PBE0-D3(BJ)//ωB97X-D3(BJ) predicts that the gas-phase dissociative electron attachment e⁻ + ReMe4 → ReMe3⁻ + CH3 (remark: not checked against measurements) has a thermodynamic threshold (T = 0 K) of 2.29 eV. B2GP-PLYP-D3(BJ)//ωB97X-D3(BJ) gives the gas-phase dissociative ionization e⁻ + Si(O)MeF → SiMeF⁺ + O + 2 e⁻ (remark: not checked against measurements) a thermodynamic threshold (T = 0 K) of 14.92 eV. B2GP-PLYP-D3(BJ)//ωB97X-D3(BJ) predicts that the gas-phase dissociative electron attachment e⁻ + Ga(SiMe3)Cl2 → Ga(SiMe3)Cl⁻ + Cl (remark: not checked against measurements) has a thermodynamic threshold (T = 0 K) of 2.63 eV. CCSD(T)//ωB97X-D3(BJ) predicts that the gas-phase dissociative ionization e⁻ + OsO2Cl → OsO2 + Cl⁺ + 2 e⁻ (remark: not checked against measurements; some of this molecule's thresholds have a large triples correction) has a thermodynamic threshold (T = 0 K) of 16.95 eV. B2GP-PLYP-D3(BJ)//ωB97X-D3(BJ) gives the dipolar dissociation (DD) channel e + CoOBr2 → Br⁻ + [CoOBr]⁺ + e (gas phase, rearranged cation) (remark: not checked against measurements) a thermodynamic threshold (T = 0 K) of 7.71 eV. PBE0-D3(BJ)//ωB97X-D3(BJ) gives the gas-phase ion-pair formation e⁻ + V(NH2)4 → V(NH2)3⁺ + NH2⁻ + e⁻ (remark: not checked against measurements) a thermodynamic threshold (T = 0 K) of 9.55 eV. CCSD(T)//ωB97X-D3(BJ) gives the gas-phase dissociative ionization e⁻ + GeEtCl → GeCl⁺ + C2H5 + 2 e⁻ (remark: not checked against measurements) a thermodynamic threshold (T = 0 K) of 9.95 eV. B2GP-PLYP-D3(BJ)//ωB97X-D3(BJ) gives the gas-phase dissociative electron attachment e⁻ + SeO2Cl2 → SeOCl2⁻ + O (remark: not checked against measurements) a thermodynamic threshold (T = 0 K) of -0.69 eV. ωB97M-V//ωB97X-D3(BJ) predicts that electron-impact dissociative attachment of C2H5F gas forming CH2FCH2 and H⁻ (parent molecule: fluoroethane) (remark: not checked against measurements) has a thermodynamic threshold (T = 0 K) of 3.59 eV. ωB97M-V//ωB97X-D3(BJ) predicts that the gas-phase dissociative electron attachment e⁻ + InBr3(PMe3) → InBr2(PMe3)⁻ + Br (remark: not checked against measurements) has a thermodynamic threshold (T = 0 K) of 0.83 eV. PBE0-D3(BJ)//ωB97X-D3(BJ) predicts that the gas-phase dissociative electron attachment e⁻ + Hf(OEt) → Hf + OEt⁻ (remark: not checked against measurements; an atom's spin-orbit lowering may be too small) has a thermodynamic threshold (T = 0 K) of 3.60 eV. PBE0-D3(BJ)//ωB97X-D3(BJ) gives electron-impact dissociative attachment of OCH2CF3 gas forming CF3CHO and H⁻ (parent molecule: 2,2,2-trifluoroethoxyl radical) (remark: not checked against measurements) a thermodynamic threshold (T = 0 K) of 0.57 eV.